First-principles data

When a C atom (bonded to H, O and C) of intact adsorbed benzaldehyde on OH-terminated amorphous HfO2 (6.7 OH nm⁻²) (adsorbed at an areal density of 0.84/nm²) is calculated with r2SCAN ΔSCF on r2SCAN+rVV10 geometries (remark: not checked against measurements; one small patch, and a learned potential made the glass), the initial-state part of the C 1s shift (relative to C bonded to H, O and C in gaseous benzaldehyde) is 0.63 eV.
We ran r2SCAN ΔSCF on r2SCAN+rVV10 geometries on a C atom (in C3H8N; bonded to 3 H and N) of the adsorbed product of the step Hf(NEtMe)4 → Hf(NEtMe)3* + NEtMe* on clean (100)-oriented TiN surface (adsorbed at an areal density of 0.86/nm²) (remark: not checked against measurements; the product may have lower forms) and found that its initial-state part of the C 1s shift (relative to C bonded to 3 H and N in gaseous Hf(NEtMe)4, after adding the adsorbate-free surface's work function) is 0.04 eV.
We ran r2SCAN ΔSCF on r2SCAN+rVV10 geometries on a C atom (bonded to 3 H and N; one of 10 alike) of intact adsorbed Ta(NMe2)5 on Ru(0001), with a quarter layer of O in hcp hollows (2×2) (coverage 0.99 per nm²) (remark: not checked against measurements) and found that its initial-state part of the C 1s shift (relative to C bonded to 3 H and N in gaseous Ta(NMe2)5, after adding the adsorbate-free surface's work function) is 1.50 eV.
We ran r2SCAN ΔSCF on r2SCAN+rVV10 geometries on a C atom (in C2HF3O2; bonded to 3 F and C) of reacted CF3COOH (inserted into a surface Si-Si bond) on chlorine-passivated Si(100)-2×1 surface with a single Cl on every dimer atom (adsorbed at an areal density of 0.85/nm²) (remark: not checked against measurements; other products may be lower) and found that its initial-state contribution to the C 1s core-level shift relative to C bonded to 3 F and C in gas-phase CF3COOH is 0.15 eV.
We ran r2SCAN ΔSCF on r2SCAN+rVV10 geometries on a C atom (bonded to 3 H and C) of intact adsorbed BuSH on bare Mo(110) (coverage 0.89 per nm²) (remark: not checked against measurements; at best metastable, as a reacted form is lower) and found that its initial-state part of the C 1s shift (relative to C bonded to 3 H and C in gaseous BuSH, after adding the adsorbate-free surface's work function) is 0.69 eV.